| formula | system | method | remark | C 1s core-level binding energy (CLBE, from the surface's pre-adsorption vacuum level, aligned to one measured peak) [eV] |
|---|---|---|---|---|
| α-cristobalite SiO₂ (101) with silanol number α_OH = 4.9 nm⁻² (single silanols) | C atom (bonded to H, 2 C and Y; one of 15 alike) of intact adsorbed YCp3, adsorbate coverage of 0.61 per nm² | PBEsol ΔSCF on r²SCAN+rVV10 geometries | its lab check passed, but had no case like this | 289.20 |
| OH-terminated m-HfO₂(-111) (terminal OH: 2.3 nm⁻², bridging OH: 2.3 nm⁻²) | C atom (bonded to 3 H and C) of intact adsorbed BuPO3H2, adsorbate coverage of 0.76 per nm² | HSE06 ΔSCF on r²SCAN+rVV10 geometries | its lab check passed, but had no case like this; at best metastable, as a reacted form is lower | 289.72 |